{"formula": "Al5Mo", "sg": "#167", "case": "0.2 at.% Al-rich", "xc": "RPBE + transition-state theory with r2SCAN vibrations", "remark": "the same calculation in r2SCAN missed its lab check on diffusion in compounds; a lower path may exist", "Arrhenius activation energy at 300 °C of the net-transport (not tracer) diffusivity of Mo (in the basal plane) [eV]": 3.82, "log10 of the net-transport (not tracer) diffusivity of Mo in cm²/s at 100 °C (in the basal plane)": -54.3, "log10 of the net-transport (not tracer) diffusivity of Mo in cm²/s at 300 °C (in the basal plane)": -36.4, "log10 of the net-transport (not tracer) diffusivity of Mo in cm²/s at 400 °C (in the basal plane)": -31.4}
{"formula": "Mo5Si3", "sg": "#140", "case": "0.2 at.% Mo-rich", "xc": "RPBE + transition-state theory with r2SCAN vibrations", "remark": "the same calculation in r2SCAN missed its lab check on diffusion in compounds; a lower path may exist", "Arrhenius activation energy at 300 °C of the net-transport (not tracer) diffusivity of Mo (in the basal plane) [eV]": 4.70, "log10 of the net-transport (not tracer) diffusivity of Mo in cm²/s at 100 °C (in the basal plane)": -64.6, "log10 of the net-transport (not tracer) diffusivity of Mo in cm²/s at 300 °C (in the basal plane)": -43.0, "log10 of the net-transport (not tracer) diffusivity of Mo in cm²/s at 400 °C (in the basal plane)": -36.8}